Calculated properties

MACE-MPA-0 (machine-learned potential) predicts that Bi$_2$InS$_3$Sc$_6$ (space group C2/m, No. 12) has a G$_H$ of 34.08 GPa, an isotropic Young's modulus in the Voigt–Reuss–Hill (VRH) scheme of 88.62 GPa, a Poisson's ratio from the Hill-averaged bulk and shear moduli of 0.300, a longitudinal sound velocity v$_l$ (polycrystalline) of 4.545 km/s, a S-wave velocity of the polycrystalline material of 2.428 km/s and an elastic-constant Debye temperature T$_D$ of 290.3 K.

PET-OMAD-S (machine-learned potential) gives Bi$_2$S$_2$Se (space group Immm, No. 71) a G$_H$ of 15.33 GPa, an isotropic Young's modulus in the Voigt–Reuss–Hill (VRH) scheme of 40.89 GPa, a Poisson's ratio from the Hill-averaged bulk and shear moduli of 0.334, a longitudinal sound velocity v$_l$ (polycrystalline) of 3.108 km/s, a S-wave velocity of the polycrystalline material of 1.553 km/s and an elastic-constant Debye temperature T$_D$ of 168.2 K.

DFT (PBEsol) gives ordered TaAs$_{0.75}$P$_{1.25}$ (space group P1, No. 1) a G$_H$ of 113.9 GPa, an isotropic Young's modulus in the Voigt–Reuss–Hill (VRH) scheme of 277.6 GPa, a frequency of the highest optical mode at Γ in the computed cell of 387.0 1/cm, a mixing energy relative to TaAs$_2$ and TaP$_2$ in the C2/m structure of 14.85 meV per atom, a Poisson's ratio from the Hill-averaged bulk and shear moduli of 0.218 and a longitudinal sound velocity v$_l$ (polycrystalline) of 5.824 km/s.

PET-OMat-S (machine-learned potential) predicts that Ag$_2$CdGeSe$_3$Te (space group Cm, No. 8) has a G$_H$ of 13.73 GPa, an isotropic Young's modulus in the Voigt–Reuss–Hill (VRH) scheme of 37.19 GPa, a Poisson's ratio from the Hill-averaged bulk and shear moduli of 0.354, a longitudinal sound velocity v$_l$ (polycrystalline) of 3.318 km/s, a S-wave velocity of the polycrystalline material of 1.575 km/s and an elastic-constant Debye temperature T$_D$ of 172.3 K.

DFT (PBEsol) predicts that SrGaAlTe2S2 (space group Pnc2) has a G$_H$ of 14.53 GPa, an isotropic Young's modulus in the Voigt–Reuss–Hill (VRH) scheme of 37.06 GPa, a frequency of the highest optical mode at Γ in the computed cell of 435.9 1/cm, a mixing energy relative to SrGaAlTe$_4$ and SrGaAlS$_4$ in the P4/nbm structure of 47.12 meV per atom, a Poisson's ratio from the Hill-averaged bulk and shear moduli of 0.275 and a longitudinal sound velocity v$_l$ (polycrystalline) of 3.283 km/s.

PET-OMat-S (machine-learned potential) predicts that OsSb$_4$ (space group C222$_1$, No. 20) has a G$_H$ of 39.44 GPa, an isotropic Young's modulus in the Voigt–Reuss–Hill (VRH) scheme of 102.4 GPa, a Poisson's ratio from the Hill-averaged bulk and shear moduli of 0.298, a longitudinal sound velocity v$_l$ (polycrystalline) of 3.999 km/s, a S-wave velocity of the polycrystalline material of 2.146 km/s and an elastic-constant Debye temperature T$_D$ of 240.0 K.

PET-OMat-S (machine-learned potential) predicts that Ca$_2$Ni$_2$Ru (space group Immm, No. 71) has a G$_H$ of 37.73 GPa, an isotropic Young's modulus in the Voigt–Reuss–Hill (VRH) scheme of 97.09 GPa, a Poisson's ratio from the Hill-averaged bulk and shear moduli of 0.286, a longitudinal sound velocity v$_l$ (polycrystalline) of 4.893 km/s, a S-wave velocity of the polycrystalline material of 2.676 km/s and an elastic-constant Debye temperature T$_D$ of 334.0 K.

PET-OMAD-S+D3(BJ) (machine-learned potential) predicts that KLi2BN2 (space group I4/mmm) has a G$_H$ of 33.92 GPa, an isotropic Young's modulus in the Voigt–Reuss–Hill (VRH) scheme of 87.50 GPa, an elastic modulus C$_{11}$ of 108.6 GPa, an elastic modulus C$_{12}$ of 67.88 GPa, an elastic modulus C$_{13}$ of 35.73 GPa and an elastic modulus C$_{33}$ of 128.8 GPa.

PET-OMat-S (machine-learned potential) predicts that Ta$_2$TiW$_3$ (space group P-3m1, No. 164) has a G$_H$ of 57.39 GPa, an isotropic Young's modulus in the Voigt–Reuss–Hill (VRH) scheme of 158.3 GPa, an elastic modulus C$_{11}$ of 293.4 GPa, an elastic modulus C$_{12}$ of 182.9 GPa, an elastic modulus C$_{13}$ of 180.0 GPa and an elastic modulus C$_{33}$ of 296.0 GPa.

PET-OMat-S+D3(BJ) (machine-learned potential) gives Mg2SnGeN4 (space group Pmn21) a G$_H$ of 73.12 GPa, an isotropic Young's modulus in the Voigt–Reuss–Hill (VRH) scheme of 186.4 GPa, a Poisson's ratio from the Hill-averaged bulk and shear moduli of 0.275, a longitudinal sound velocity v$_l$ (polycrystalline) of 7.004 km/s, a S-wave velocity of the polycrystalline material of 3.903 km/s and an elastic-constant Debye temperature T$_D$ of 553.2 K.

PET-OMat-S (machine-learned potential) gives Nb$_2$Si$_2$Ta (space group P4/mbm, No. 127) a G$_H$ of 109.0 GPa, an isotropic Young's modulus in the Voigt–Reuss–Hill (VRH) scheme of 275.9 GPa, an elastic modulus C$_{11}$ of 341.0 GPa, an elastic modulus C$_{12}$ of 139.6 GPa, an elastic modulus C$_{13}$ of 128.7 GPa and an elastic modulus C$_{33}$ of 296.1 GPa.

PET-MAD-S 1.6 (machine-learned potential) predicts that CsRbMg2P2 (space group P4mm) has a G$_H$ of 19.65 GPa, an isotropic Young's modulus in the Voigt–Reuss–Hill (VRH) scheme of 46.34 GPa, an elastic modulus C$_{11}$ of 70.79 GPa, an elastic modulus C$_{12}$ of 5.88 GPa, an elastic modulus C$_{13}$ of 12.88 GPa and an elastic modulus C$_{33}$ of 27.88 GPa.

PET-OMat-S+D3(BJ) (machine-learned potential) gives ordered LaPtI$_{0.25}$Br$_{0.75}$ (space group Cm, No. 8) a G$_H$ of 10.83 GPa, an isotropic Young's modulus in the Voigt–Reuss–Hill (VRH) scheme of 28.88 GPa, a frequency of the highest optical mode at Γ in the computed cell of 173.2 1/cm, a mixing energy relative to LaPtI and LaPtBr in the P-3m1 structure of 1.829 meV per atom and a Poisson's ratio from the Hill-averaged bulk and shear moduli of 0.333.

MACE-MPA-0 (machine-learned potential) predicts that Ti2NbFe2Pd (space group I4/mmm) has a G$_H$ of 56.58 GPa, an isotropic Young's modulus in the Voigt–Reuss–Hill (VRH) scheme of 151.8 GPa, a frequency of the highest optical mode at Γ in the computed cell of 316.1 1/cm, a mixing energy relative to Ti$_3$Fe$_2$Pd and Nb$_3$Fe$_2$Pd in the P4/mmm structure of -8.444 meV per atom, a Poisson's ratio from the Hill-averaged bulk and shear moduli of 0.341 and a longitudinal sound velocity v$_l$ (polycrystalline) of 5.466 km/s.

SevenNet-0 (machine-learned potential) predicts that Mg2Mn2SiGe (space group Imma) (remark: not the ground state) has a G$_H$ of 18.65 GPa, an isotropic Young's modulus in the Voigt–Reuss–Hill (VRH) scheme of 51.09 GPa, a frequency of the highest optical mode at Γ in the computed cell of 319.5 1/cm, a mixing energy relative to MgMnSi and MgMnGe in the P4/nmm structure of 1.076 meV per atom, a Poisson's ratio from the Hill-averaged bulk and shear moduli of 0.370 and a longitudinal sound velocity v$_l$ (polycrystalline) of 4.434 km/s.

PET-OMat-S (machine-learned potential) predicts that Au$_2$Ir$_2$Ni (space group R-3m, No. 166) has a G$_H$ of 68.09 GPa, an isotropic Young's modulus in the Voigt–Reuss–Hill (VRH) scheme of 184.1 GPa, an elastic modulus C$_{11}$ of 322.4 GPa, an elastic modulus C$_{12}$ of 162.8 GPa, an elastic modulus C$_{13}$ of 152.6 GPa and an elastic modulus C$_{33}$ of 290.3 GPa.